Simulation summary

Compound  Space group  Functional  Remark  Energy of mixing from KVCl6 and KVBr6 in the F-43m structure [meV/atom]
KVBr4Cl2  I-4m2  DFT-PBEsol  doubtful: the cell and its end members may not have kept one structure  -5.694